DFT results

Sr2LaNb4SbO8 (P21/m) by r²SCAN → magnetization M 0.00 μB/atom
RhVO4 (P21) by r2SCANh → calculated smallest direct gap 1.46 eV, density ρ 5.99 g/cm^3, energy above the convex hull of competing phases 25 meV per atom
SrCaSnSi2 (strontium calcium tin silicide) (No. 62) by r²SCAN → compression modulus 48 GPa
TlV3O9 (thallium vanadium oxide) (No. 9), (100) facet by r2SCAN+rVV10 → surface energy γ 0.66 J m-2